Calculated properties

Q: What does DFT-r2SCAN give for CaSO4 (I41/amd)?
A: The shear modulus is 35 GPa and the Young's modulus is 91 GPa.
When CaSO4 (anhydrite, Cmcm) is measured, the shear modulus is 29.1 GPa and the Young's modulus is 87 GPa.

Q: What does r²SCAN+rVV10 give for (H3O)4HfWF12 (No. 12)?
A: The shear modulus is 9 GPa and the Young's modulus is 21 GPa.

Task: estimate the r²SCAN+U result for Ba2MgMoO6 (Fm-3m).
Answer: shear modulus 82 GPa and Young's modulus 204 GPa

Task: estimate the DFT-r2SCAN result for HfZr5N3 (No. 12).
Answer: shear modulus 93 GPa and Young's modulus 236 GPa